First-principles data

KC2O4N5·2H2O (P1) / r2SCAN / band gap Eg neglecting spin-orbit coupling (r2SCAN): 2.93 eV